Calculated properties

crystal	symmetry	method	result
Zr4Ni2In5	P2/m	r2SCAN	Zr 4d projected DOS at the Fermi level (states/eV per Zr atom) 0.72; Ni 3d projected DOS at the Fermi level (states/eV per Ni atom) 0.41; In 5s projected DOS at the Fermi level (states/eV per In atom) 0.018; In 5p projected DOS at the Fermi level (states/eV per In atom) 0.16
actinium silver iridium oxide Ac2AgIrO8	P-1, #2	r2SCAN	Ag 4d projected DOS at the Fermi level (states/eV per Ag atom) 0.010; Ac 6d projected DOS at the Fermi level (states/eV per Ac atom) 0.011; Ac 5f projected DOS at the Fermi level (states/eV per Ac atom) 0.004; Ir 5d projected DOS at the Fermi level (states/eV per Ir atom) 0.30; O 2p projected DOS at the Fermi level (states/eV per O atom) 0.077